Simulation summary

## amorphous SiO₂ surface with 4.1 OH nm⁻², etch step (*O)3Si(OH) + HF(g) + NH3(g) → (*O)2SiF(OH) + *OH + NH3(g) (HF breaking the Si-O back bond, with NH3 as the proton's relay), at one SiO₄ unit with initial-state Si–O distances of 1.59, 1.61, 1.64 and 1.65 Å, lateral cell area 1.45 nm²
HSE06-D3(BJ)//r2SCAN+rVV10 results
remark: r2SCAN+rVV10 missed its lab check on barriers; one patch of a glass that a learned potential made; one site of one small amorphous model; the surface is metastable, as it has a lower form
activation energy from the adsorbed state: 0.93 eV
transition-state energy relative to the separated reactants: -0.83 eV
reverse barrier height referenced to the adsorbed products: 1.28 eV
effective barrier including desorption, defined as the largest rise from any state to a later state: 0.93 eV